TASK gives oxygen vacancy near the a-Al2O3/a-InGaZn4O7 interface (0.4 Å from interface 2 in a-Al2O3, coordinated by 2 Al and 1 In) (remark: one site in one model; a nearby site is lower; a lower state of another sort isn't counted; includes a wider rearrangement of the stack; not converged with the cell's size; an unsure charge correction; a lower structure may be missing; the same calculation in HSE06 missed its lab check) a defect level (+2/0) above EV of a-InGaZn4O7 of 1.89 eV.

TASK predicts that O vacancy decorated with 2 H atoms near the amorphous HfO2/amorphous InGaZn4O7 interface (depth in a-HfO2 = 1.8 Å, relative to interface 1) (remark: one site in one model; the passivant doesn't stay bonded at the defect; the same calculation in HSE06 missed its lab check) has a defect level (+4/+2) above EV of a-InGaZn4O7 of 2.20 eV.